Crystal; Space group; Method; Result
rock salt lutetium monobismuthide; Fm3̄m, No. 225; r²SCAN+rVV10; "average net Bader charge per Lu atom 1.66 e; average net Bader charge per Bi atom -1.66 e"
Al₁₀Ru₂Sc; Cmcm, No. 63; r²SCAN; "average net Bader charge per Sc atom 1.53 e; average net Bader charge per Ru atom -5.74 e; average net Bader charge per Al atom 1.00 e"
C22H32N2O11; P1; r²SCAN+rVV10; "average net Bader charge per C atom 0.36 e; average net Bader charge per H atom 0.25 e; average net Bader charge per O atom -1.25 e; average net Bader charge per N atom -1.15 e"
CuBaLiAs₂; I4̄m2, No. 119; r²SCAN; "average net Bader charge per Li atom 0.86 e; average net Bader charge per Ba atom 1.29 e; average net Bader charge per Cu atom 0.05 e; average net Bader charge per As atom -1.10 e"
GaZn₄Ba₅; P4/mmm, No. 123; r²SCAN; "average net Bader charge per Ba atom 1.05 e; average net Bader charge per Zn atom -1.02 e; average net Bader charge per Ga atom -1.19 e"
K5La4Si4O16F; I-4; r²SCAN; "average net Bader charge per K atom 0.84 e; average net Bader charge per La atom 2.24 e; average net Bader charge per Si atom 3.29 e; average net Bader charge per O atom -1.59 e; average net Bader charge per F atom -0.85 e"
C₁₀H₁₄Br₂Ru; P1̄, No. 2; r²SCAN+rVV10; "average net Bader charge per Ru atom 0.85 e; average net Bader charge per C atom -0.05 e; average net Bader charge per H atom 0.05 e; average net Bader charge per Br atom -0.51 e"
L21 AlTiCu₂; -; r²SCAN; "average net Bader charge per Cu atom -1.31 e; average net Bader charge per Ti atom 1.34 e; average net Bader charge per Al atom 1.28 e"